- Rh(acac)(cod)/O3 thermal ALD process for Rh on Rh(100), doses: 10 Pa for 2 s then 100 Pa for 10 s, with 5 s purges, acac: acetylacetonate, cod: 1,5-cyclooctadiene: a mean-field microkinetic model on optB88-vdW//rev-vdW-DF2 (worse than guessing on published processes) (remark: this model missed its lab check; the model has no sink for the precursor's carbon, so any that stays limits growth; saturation is unsure, as dense layers rebuild the surface; self-limited growth) net Rh growth per cycle (200 °C) 1.5 atoms/nm², net Rh growth per cycle (300 °C) 1.4 atoms/nm², net Rh growth per cycle (400 °C) 1.2 atoms/nm²